Task: estimate the r²SCAN+rVV10 result for the band of the rock of CH3 bonded to Si (the higher in wavenumber of 2 such; 3 modes per cell) at the reacting site after the step O-H* + SiMe2(NMe2)2 → O-SiMe2(NMe2)* + HNMe2 on hydroxylated m-HfO₂(1̄11) with 2.3 terminal and 2.3 bridging OH groups per nm² (simulation cell of 1.3 nm²) (remark: such values missed their lab check in r2SCAN+rVV10; the product may have lower forms).
Answer: harmonic band position averaged over modes with intensities as weights 817 cm^-1 and harmonic band position after H → D exchange 699 cm^-1

Q: What does rev-vdW-DF2 give for the band of the antisymmetric C-H stretch of CH3 bonded to C (2 modes per cell) at the reacting site after the step O-H* + Si(nPr)(OMe)3 → O-Si(nPr)(OMe)2* + MeOH on amorphous SiO₂ surface carrying 4.1 × 10¹⁴ OH/cm² (simulation cell of 1.5 nm²) (remark: such values missed their lab check in r2SCAN+rVV10; one small patch, and a learned potential made the glass; the product may have lower forms)?
A: The harmonic band position averaged over modes with intensities as weights is 3006 cm^-1.

Q: What does PBEsol at r²SCAN's lattice give for Te on Si's site next to interstitial C in diamond cubic Si in Fd-3m (charge +2, C1 symmetry, local vibrational mode: the 2nd highest of 5)?
A: The harmonic mode frequency ω (64-site supercell, Brillouin zone sampled at one point) is 724 cm^-1.